Calculated properties

* orthorhombic SrTaNO2 in Ima2: SevenNet-l3i5 (machine-learned potential) cell volume per atom 13.4 Å^3/atom
* tetragonal Cs2TeO2F4 in I4/mmm, under 4 GPa: HSE06 hybrid DFT (remark: doubtful: two programs disagree under PBEsol) cell length a 5.972 angstrom, average nearest-neighbor distance 2.133 angstrom, shortest F–neighbor distance in the first coordination shell 1.934 angstrom, longest center-to-vertex distance in the F coordination polyhedron 1.934 angstrom, (V − V_0)/V_0 -15.73 %
* orthorhombic Sr2ZrPbO6 in Pmma: DFT-LDA (remark: doubtful: it includes the strain energy of another functional's geometry) ΔE relative to the C2/m configuration 2.911 meV/atom
* tetragonal Ta2Ru4CoNi in P4/mmm, uniaxial [001] strain of -3%, laterally clamped: r2SCAN meta-GGA (remark: doubtful) energy relative to the unstrained structure 15.21 meV/atom
* tetragonal Li2InGaSe4 in I-42m: DD-RSH-CAM theoretical minimum direct energy gap 2.003 eV
* Ag3YGa2Se6 in I-4: PET-MAD-S 1.6 (machine-learned potential) C44 9.56 GPa, isotropic Poisson ratio (VRH) 0.408, longitudinal wave speed c_L in a polycrystal 3.451 km s⁻¹, polycrystalline transverse sound velocity 1.362 km s⁻¹, elastic-constant Debye temperature T_D 153.9 K
* monoclinic Te2AsPCl2 in Cm: OFR2 (remark: doubtful: it includes the strain energy of another functional's geometry) enthalpy of formation -0.29 eV/atom
* tetragonal Ba6MgHg in I4/mmm: DFT (PBEsol) N(E) within ~0.2 eV of E_F 1.401 states/eV per atom, G_VRH 8.90 GPa, Young's modulus (Voigt–Reuss–Hill average) 21.57 GPa, C11 24.50 GPa, C12 8.23 GPa, C13 7.49 GPa
* ZrMo2Se8 in C2/m: r2SCAN+D3(BJ) enthalpy of formation -0.45 eV/atom
* cubic Mo2CoNiSi2 in F-43m: optPBE-vdW N(E) within ~0.4 eV of E_F 1.204 states/eV per atom
* tetragonal Al5Sn3 in P4/mmm: TM theoretical E_gap 0.00 eV
* C5H4O3 in P21/c, at 4 GPa: HSE06+D3 longest center-to-vertex distance in the C coordination polyhedron 1.442 angstrom, (V − V_0)/V_0 -16.22 %
* trigonal Ni2Cu2In5Bi in P3m1: SevenNet-l3i5 (machine-learned potential) enthalpy of formation -0.04 eV/atom
* orthorhombic InAl2P2Sb in Imm2: PET-OMAD-S (machine-learned potential) lowest optical phonon frequency at Γ (imaginary shown as negative) 56.57 cm-1
* Cu4CdHgBr8 in Amm2: ωB97X photon energy at which the absorption coefficient reaches 10 μm⁻¹ 6.404 eV, R(589 nm) 7.777 %, real refractive index (589 nm) 1.773, 589 nm extinction coefficient 0.000, real refractive index (193 nm) 2.334, 193 nm extinction coefficient 0.166
* rhombohedral NbCu4 in R-3m: DFT (PBEsol) enthalpy of formation 0.14 eV/atom
* tetragonal SrCaF4 in P4/mmm, (001) biaxial strain, ε = -3%: HSE06 hybrid DFT (remark: doubtful) energy relative to the unstrained structure 13.73 meV/atom
* cubic tin(IV) sulfide in Fd-3m: PBEsol+D3(BJ) (remark: doubtful: it includes the strain energy of another functional's geometry) enthalpy of formation -0.57 eV/atom; vs experiment: SnS2 (P-3m1): formation enthalpy = -153.6 kJ/mol (298 K)
* La3NbO7 in Pnma, -2.4% biaxial strain in the (100) plane: DFT (PBEsol) (remark: doubtful) electron effective mass 1.58 m_e
* orthorhombic vanadia in Pbam, fixed Ta2O5 cell: r2SCAN meta-GGA average nearest-neighbor distance 1.719 angstrom, avg. NN distance at the V site (5 neighbors) 1.865 angstrom
* hexagonal Pd2Au3AgIn3 in P-62m, under 10 GPa: DFT (PBEsol) cell volume per atom 16.6 Å^3/atom
* tetragonal NbAg3 in P4/nmm, -0.5% uniaxial strain parallel to [001]: r2SCAN meta-GGA cell length a 2.833 angstrom, unit-cell edge length c 17.32 angstrom, density ρ 9.948 g/cc, average nearest-neighbor distance 2.833 angstrom, shortest Nb–neighbor distance in the first coordination shell 2.833 angstrom, longest center-to-vertex distance in the Nb coordination polyhedron 3.025 angstrom
* rhombohedral CuInSn2O6 in R3, -4.5% uniaxial strain parallel to [0001]: r2SCAN+D3(BJ) N(E) within ~0.2 eV of E_F 0.763 states/eV per atom
* tetragonal TiNi4Pt5 in P4/mmm: EAM (force field) bulk elastic modulus 201 GPa